## BaSbH (space group P1), -3% biaxial strain in the (010) plane
DFT (PBEsol) results
remark: doubtful: the gap is so narrow that the bands may be inverted
electron effective mass: 0.15 m_0

## Au2InSb2 (space group #194)
PET-OMAD-S (machine-learned potential) results
ΔEf: -0.1 eV atom⁻¹